Calculated properties

Cu₂RuZr in P4/mmm | DFT-PBEsol | resistivity times mean free path, ρλ (mean over directions): 33.02 10⁻¹⁶ Ω m² | resistivity times mean free path, ρλ (in the basal plane): 30.67 10⁻¹⁶ Ω m² | resistivity times mean free path, ρλ (along c): 39.02 10⁻¹⁶ Ω m² | Poisson's ratio (Hill average): 0.314 | longitudinal speed of sound in a polycrystal: 5.494 km/s | transverse speed of sound in a polycrystal: 2.862 km/s
HfNi3 in Pm-3m, on the lattice of HfIr3 | revTPSS | net moment: 0.00 μB per atom